DFT results

CoAl5 (No. 164), Pb substituting for Al (site 2 of 3), 1 of 20 replaced by HSE06 hybrid DFT (remark: doubtful: the run may have ended in a false, metastable or unconverged electronic or spin state) => spin polarization around the Fermi energy -8.85 %, total magnetization of the cell 4.067 Bohr magnetons, maximum spin magnetic moment on a single atom 1.431 Bohr magnetons